First-principles data

HSE06 run on HfO2 [Pca21, #29], Hf-site In, charge -2, spin 1/2, about C1 symmetry, nucleus: O with 3 Hf at 2.09 to 2.20 Å and 1 In at 2.41 Å, 2.41 Å from the atom with the most spin (remark: this charge is never the stable one; the electron may be partly the host's own) finished: ¹⁷O HFC principal value Aii (lowest in magnitude) = -38.1 MHz, ¹⁷O HFC principal value Aii (second largest in magnitude) = -38.2 MHz, oxygen-17 hyperfine interaction tensor eigenvalue farthest from zero = -47.2 MHz, A_iso^core(¹⁷O) = 1.53 MHz